First-principles data

- GaN(101̄0) surface without adsorbates, reaction GeH4(g) → GeH3* + H* (dissociative adsorption; GeH3 goes to the N atom and H to the Ga atom) at two top atoms that face each other across a trough (bare Ga and bare N), 1.32 nm² cell: r2SCAN+rVV10 (remark: this method missed its lab check on barriers) activation barrier (from the adsorbed state) 0.31 eV, transition-state energy (relative to the separated reactants) -0.18 eV, reverse barrier 1.18 eV
- baddeleyite (zirconium dioxide), vacancy–scandium complex (VO–ScZr), charge 0, spin 1/2, on the O site with 3 Zr at a mean 2.09 Å, about C1 symmetry, nucleus: O with 3 Zr at 2.11 to 2.30 Å and 1 Sc at 2.22 Å, 4.44 Å from the atom with the most spin: r2SCAN on HSE06 geometries (remark: in a test radical the isotropic part was over 25% off the all-electron value) isotropic ¹⁷O hyperfine coupling a -9.98 MHz, axial ¹⁷O hyperfine coupling b (A∥ = a + 2b) -3.87 MHz